Simulation summary

Formula; Space group; Case; Method; Result; measured
RhI2Br; C2/m; -; r2SCAN+rVV10; "ρ_calc 5.92 g/cm3; energy above the lowest-energy combination of other phases 4 meV/atom; cohesive energy of the solid 2.97 eV per atom"; -
TlCrS2; R-3m; -; DFT-PBE; "ρ_calc 6.35 g/cm3; energy above the lowest-energy combination of other phases 34 meV/atom; cohesive energy of the solid 3.63 eV per atom; density of states at the Fermi energy 0.15 per eV per atom"; -
CsTbS2; C2/c; -; DFT-r2SCAN; ρ_calc 4.06 g/cm3; -
RbHgCl3; P6_3/mmc; -; r2SCAN+rVV10; "ρ_calc 4.54 g/cm3; cohesive energy of the solid 2.52 eV per atom"; -
SrPtXe2F6; Fm-3m; -; DFT-r2SCAN; "ρ_calc 5.76 g/cm3; energy above the lowest-energy combination of other phases 156 meV/atom; cohesive energy of the solid 3.23 eV per atom"; -
MoHg2P2S2; P3m1; -; r2SCAN+rVV10; "ρ_calc 7.02 g/cm3; cohesive energy of the solid 3.35 eV per atom"; -
CaYCrO4; Aem2; -; r2SCAN+U; "ρ_calc 4.84 g/cm3; energy above the lowest-energy combination of other phases 47 meV/atom"; -
PbLa3Te3; C2; -; r2SCAN+rVV10; "ρ_calc 7.34 g/cm3; energy above the lowest-energy combination of other phases 13 meV/atom; cohesive energy of the solid 4.94 eV per atom"; -
Al6C3N2; R-3m; -; DFT-PBE; "ρ_calc 2.99 g/cm3; energy above the lowest-energy combination of other phases 91 meV/atom; cohesive energy of the solid 5.44 eV per atom; density of states at the Fermi energy 0.08 per eV per atom"; density 3.076 g/cm³ (X-ray density, X-ray diffraction)
Mo2Ni4As3; Amm2; without spin polarization; DFT-PBE; "ρ_calc 8.99 g/cm3; cohesive energy of the solid 4.71 eV per atom; density of states at the Fermi energy 0.56 per eV per atom"; -
ZrO2; I4/m; -; DFT-r2SCAN; "ρ_calc 4.20 g/cm3; energy above the lowest-energy combination of other phases 153 meV/atom; cohesive energy of the solid 7.38 eV per atom"; ZrO2 (phase not stated): density 6.1 g/cm³ (structural zirconia ceramic), cohesive energy 7.573 eV per atom (heats of formation)
LiInO2; R-3m; -; r2SCAN+U; ρ_calc 5.86 g/cm3; -
ordered NiSe1.5S0.5; P2/m; -; DFT-r2SCAN; "ρ_calc 5.95 g/cm3; energy above the lowest-energy combination of other phases 26 meV/atom; cohesive energy of the solid 3.63 eV per atom"; -
RbAlS2; I-4; -; r2SCAN+rVV10; "ρ_calc 2.90 g/cm3; energy above the lowest-energy combination of other phases 79 meV/atom; cohesive energy of the solid 4.14 eV per atom"; -
ScZr3Co4; Im-3m; -; DFT-r2SCAN; "ρ_calc 7.06 g/cm3; energy above the lowest-energy combination of other phases -1 meV/atom; cohesive energy of the solid 5.34 eV per atom; density of states at the Fermi energy 0.48 per eV per atom"; -
Fe6SiP2; P-6; -; DFT-PBE; "ρ_calc 6.95 g/cm3; cohesive energy of the solid 4.96 eV per atom; density of states at the Fermi energy 0.93 per eV per atom"; -